Simulation summary

crystal & space group & case & method & remark & result \\
\hline
gas-phase conversion of TaI5 to Ta(SiH3)I4 via silylation by Si2H6 with release of SiH3I & - & - & r2SCAN-D4 on a saddle from the learned potential OrbMol-v2 & not checked against measurements; DFT didn't confirm this saddle & saddle-point electronic energy on the singlet PES relative to the reactant asymptote 109.7 kJ mol⁻¹ \\
Pca2₁ HfO2 with 12.5% La on cation sites, compensated by vacancies on 3.12% of O sites & - & no applied stress, random alloy modelled by one Hf28La4O62 SQS, single-domain, axis convention: 1 the longest axis, 3 parallel to P on the fluorite-referenced branch & GGA-PBEsol & not checked against measurements & elastic tensor component C11 299 GPa; elastic tensor component C22 351 GPa; elastic tensor component C33 355 GPa; elastic tensor component C23 131 GPa; elastic tensor component C13 121 GPa; elastic tensor component C12 119 GPa \\
Si(100)-(2×1), with one F on each dimer atom & - & etch step F2(g) → F (on a further Si and a further Si) + F (on its neighbour Si), with the surface's Si-Si parted (the first reaction of F2 near the Ge-Si dimer bond of (*Si)2(*SiF)GeF; Ge in place of the reacting Si atom), 1.18 nm² cell & RPBE//r2SCAN+rVV10 & r2SCAN+rVV10 missed its lab check on barriers; another bond may react more easily & activation barrier relative to the adsorbed state 0.10 eV; ETS − E_separated reactants 0.35 eV; reverse reaction barrier 5.22 eV; overall barrier height, max(Ej − Ei) for state j after state i 0.35 eV \\
adsorbate-free W(110) against non-crystalline Si3N4 with 4.3 NH2 and 4.3 NH per square nanometre & - & initial uptake of tetrakis(dimethylamido)hafnium after the inhibitor chlorotrimethylsilane (100 Pa; a full layer wherever it stays), at 10 Pa precursor & transition-state theory on optB88-vdW//r2SCAN+rVV10 (no better than guessing on published processes) & r2SCAN+rVV10 missed its lab check on sticking probabilities; first steps on ideal surfaces, not a film's selectivity; one patch of a glass that a learned potential made; the slab has a lower form; this approach missed its lab check on selectivity; uptake on W(110) may be too high & log10 of the ratio of the uptake rate on W(110) to that on Si3N4 at 150 °C -7.6; log10 of the ratio of the uptake rate on W(110) to that on Si3N4 at 250 °C -6.5; log10 of the ratio of the uptake rate on W(110) to that on Si3N4 at 350 °C -5.5 \\
F atom loss from gaseous HfF4(PH3) to form HfF3(PH3) & - & - & ωB97M-V//ωB97X-D3(BJ) & not checked against measurements & dissociation energy at 0 K 7.00 eV \\
4H-SiC & - & substitutional Fe impurity at the C site (FeC), polytype 4H, Fe relaxed away from the quasi-cubic C position, resembling a vacancy–interstitial pair, 1×10²⁰ neutral defects per cm³ & PBEsol (partly with r2SCAN force constants) + T-matrix and Boltzmann transport & the same calculation in r2SCAN missed its lab check; from a small supercell, whose images affect the defect strongly & mean inverse phonon lifetime at 2 THz from the defect mass difference alone 0.22 ns⁻¹; mean inverse phonon lifetime at 3 THz from the defect mass difference alone 1.4 ns⁻¹; mean inverse phonon lifetime at 4 THz from the defect mass difference alone 5.9 ns⁻¹; mean inverse phonon lifetime at 6 THz from the defect mass difference alone 82 ns⁻¹; mean inverse phonon lifetime at 8 THz from the defect mass difference alone 93 ns⁻¹; mean inverse phonon lifetime at 12 THz from the defect mass difference alone 47 ns⁻¹ \\
aqueous-phase oxidation of Si(SiH3)2(OH)-SiH3 (a model cluster for silicon) by HO2⁻ at the Si-Si bond & - & with 3 extra water molecules treated explicitly, 1 mol L⁻¹ etchant, oxidation via a multistep mechanism & ωB97M-V/SMD//B3LYP-D4 & this method missed its lab check & ΔG of the reactant complex vs. separated reactants (25 °C) -14.3 kJ mol⁻¹; Gibbs free energy change at 25 °C from the separated reactants to transition state 1 (Si-O bond-forming step) 16.3 kJ mol⁻¹; G(adduct intermediate) − G(separated reactants) at 25 °C 0.8 kJ mol⁻¹; second transition-state free energy at 25 °C for silicon–oxygen bond formation with hydrogen transfer and cleavage of the Si–Si and O–O bonds, referenced to infinitely separated reactants 15.3 kJ mol⁻¹; relative Gibbs energy of the post-reaction complex (25 °C, separated reactants as zero) -531.7 kJ mol⁻¹ \\
the reaction CH3CH* → CH2CH* + H* on Cu(111) & - & - & rev-vdW-DF2 & this method missed its lab check & activation barrier relative to the adsorbed reactant 0.82 eV \\
amorphous form of InGaZnO4 & - & Ga atom (bonded to 5 O; 3.02 Å from the defect) at an O vacancy holding two H (charge +2; as one H on metal and a hydroxyl; the missing O was bonded to 2 Ga and 1 Zn; nearest metals Ga at 1.8 Å, Ga at 1.9 Å, Zn at 2.5 Å, Zn at 3.9 Å and Ga at 3.9 Å) & HSE06 on r2SCAN geometries & such values missed their lab check; a learned potential made the glass & ⁷¹Ga quadrupole coupling constant (C_Q) 13.5 MHz \\
gaseous Zn(Me-amd)2 & - & name: bis(N,N'-dimethylacetamidinato)zinc & binary-encounter-Bethe (BEB) theory on Hartree-Fock orbitals with an ωB97M-V threshold & not checked against measurements & 50 eV total electron ionisation (EI) cross-section 29.0 Å²; 70 eV total electron ionisation (EI) cross-section 31.2 Å²; 100 eV total electron ionisation (EI) cross-section 30.8 Å²; 200 eV total electron ionisation (EI) cross-section 25.1 Å²; 500 eV total electron ionisation (EI) cross-section 15.2 Å²; 1000 eV total electron ionisation (EI) cross-section 9.38 Å² \\
reaction Co(Cp)* + H* → Co* + CpH* on Co/Si-terminated CoSi(100) & - & - & r2SCAN+rVV10//rev-vdW-DF2 & this method puts whole depositions too far uphill; the energy of spin polarization is rev-vdW-DF2's; the slab's lower magnetic state isn't used & surface reaction energy ΔE, each adsorbate in its own cell 1.79 eV \\
reaction Ta(N(CH3)2)5(g) + Si2H6(g) → TaSi2(s) + 5 CH3NCH2(g) + 11/2 H2(g) & - & - & RPBE//rev-vdW-DF2 & this method missed its lab check, putting depositions too far uphill & ΔEel for the reaction 3.69 eV; thermodynamic driving force as ΔG of reaction at 200 °C, each gas at 1 bar -2.95 eV; thermodynamic driving force as ΔG of reaction at 300 °C, each gas at 1 bar -4.12 eV; thermodynamic driving force as ΔG of reaction at 400 °C, each gas at 1 bar -5.31 eV \\
WSi2 thermal ALD with alternating WCl5 and Si2H6 pulses, WCl5 first, on Si-terminated tetragonal WSi2(112) & - & doses: 10 Pa for 2 s then 100 Pa for 10 s, with 5 s purges & a mean-field microkinetic model on rev-vdW-DF2 (worse than guessing on published processes) & this model missed its lab check; some by-products' volatility is assumed; saturation is unsure, as dense layers rebuild the surface; rests on which adsorbates are assumed to crowd each other; the precursor may go on decomposing, so the real window may end far lower; the film may be impure; by-products leave only because the model's crowding weakens their binding; a dose's limit may be the assumed depth at some temperatures & ALD window upper limit (scan range 50–400 °C) 400 °C \\
*CH3C(CH2)CH3 → *CH3C(CH2)CH2 + *H on t-MoSi2(112) (tetragonal phase, Si-terminated) & - & - & rev-vdW-DF2 & this method missed its lab check & activation barrier relative to the adsorbed reactant 0.71 eV; energy of the activated complex relative to the reactant in the gas phase -0.48 eV \\
zinc-blende BP & F-43m & interstitial N & r2SCAN with HSE06 band edges & a lower state may be missing & most positive stable charge state 1 e; lowest charge state that is stable -1 e \\
amorphous oxide with a metal composition of In:Ga:Zn = 4:2:3 & - & In atom (bonded to 5 O; 3.79 Å from the defect) at interstitial H (charge +1; as a hydroxyl; nearest metals Zn at 2.4 Å, In at 2.5 Å, Zn at 2.5 Å, In at 2.6 Å and In at 2.6 Å) & r²SCAN & not checked against measurements; a learned potential made the glass; without the cell's charged background, about 0.2 eV higher per unit of positive charge; with the core hole its sign may differ & In 1s XPS binding energy shift (initial-state approximation) referenced to the mean of all In sites in the defect-free film -0.03 eV; change in the atom's initial-state In 1s binding energy on introducing the defect 0.01 eV \\